{"compound": "W at the fcc Cu Σ27 (115) symmetric tilt boundary about [1-10]", "system": "boundary loaded with 1.0 solute atoms per nm²", "method": "RPBE", "remark": "the same calculation in r2SCAN missed its lab check; may depend on the cell's size", "solute segregation energy from its most stable site in bulk Cu to the most favourable segregation site (negative for exothermic segregation) [eV]": -0.26}
{"compound": "Al diffusion along the coincidence interface of Cu(111) with Si-terminated 3C-SiC(111)", "system": "matched at 13:9 surface cells, rotated by 13.9°, SiC strained by -1.4% and -1.4%", "method": "RPBE", "remark": "the same calculation in r2SCAN missed its lab check; an idealized interface", "segregation energy referenced to the solute's lowest-energy site in bulk Cu (negative values favor segregation) [eV]": 0.00}